Calculated properties

[DFT-LDA] CaCd₃Zn₂S₆ (space group P3m1): direction-averaged hole mass mh (harmonic mean) = 0.534 m₀
[PBE+D3(BJ)] AlB₇N₈ (space group P6̄m2): direction-averaged hole mass mh (harmonic mean) = 1.335 m₀
[GGA-PBE] LuGaAl₂O₆ (space group R3): direction-averaged hole mass mh (harmonic mean) = 1.661 m₀
[vdW-DF2] Ge₂BiSb₃Se₈ (space group Cm): direction-averaged hole mass mh (harmonic mean) = 0.958 m₀